freestanding ZrO2 membrane with (101) faces and 8 cation layers, derived from the polar oIII polymorph (Pca2_1), P along c, 1 F⁻ added to the P+ surface and 1 H⁺ to the P− surface per 37 Å² by r²SCAN+rVV10 (remark: not checked against measurements) -> effective coordination number (ECN) in cation layer 7, counting from the positively polarised face 6.4, effective coordination number (ECN) in cation layer 8, counting from the positively polarised face 5.0
slab model of the monoclinic Hf0.5Zr0.5O2 (-111) surface (P21/c, free-standing, 10 cation layers), layered order with Hf and Zr each on every other plane, no surface passivation by r²SCAN+rVV10 (remark: not checked against measurements) -> ECN of cation layer 7 from the higher-vacuum-level face 6.7, ECN of cation layer 8 from the higher-vacuum-level face 6.7, ECN of cation layer 9 from the higher-vacuum-level face 6.8, ECN of cation layer 10 from the higher-vacuum-level face 5.8